r²SCAN run on Co7Ni2 (space group P-31m), neutral Ni-on-Co antisite (next to 6 Co and 6 Ni), 27-atom cell finished: average nearest-neighbor outward relaxation at the defect site = 0.006 Å, largest displacement of a host atom = 0.007 Å
r²SCAN run on InAl4P2As3 (space group No. 119), neutral Al-on-As antisite (next to 2 Al and 2 In), periodic cell with 30 atoms finished: average nearest-neighbor outward relaxation at the defect site = 0.050 Å, largest displacement of a host atom = 0.237 Å
r²SCAN run on Ga3PAs2 (space group No. 21), neutral P vacancy, periodic cell with 24 atoms finished: average nearest-neighbor outward relaxation at the defect site = -0.099 Å, largest displacement of a host atom = 0.436 Å
r²SCAN run on Nb5Mo5Si6 (space group No. 1), neutral Si vacancy (site 4 of 5), periodic cell with 32 atoms finished: average nearest-neighbor outward relaxation at the defect site = -0.020 Å, largest displacement of a host atom = 0.163 Å
r²SCAN run on Mo3Ru2Ni (space group No. 187), neutral Ni vacancy, periodic cell with 54 atoms finished: average nearest-neighbor outward relaxation at the defect site = -0.011 Å, largest displacement of a host atom = 0.076 Å
r²SCAN run on Y3NiIn3Si2 (space group No. 157), neutral Y-on-In antisite, periodic cell with 27 atoms finished: average nearest-neighbor outward relaxation at the defect site = 0.036 Å, largest displacement of a host atom = 0.108 Å
r²SCAN run on MgLaRh4 (space group F-43m), neutral Rh-on-Mg antisite, 24-atom cell finished: average nearest-neighbor outward relaxation at the defect site = -0.015 Å, largest displacement of a host atom = 0.268 Å
r²SCAN run on InAl5As3Sb3 (space group No. 156), neutral As vacancy (next to 4 Al), periodic cell with 36 atoms finished: average nearest-neighbor outward relaxation at the defect site = -0.219 Å, largest displacement of a host atom = 0.735 Å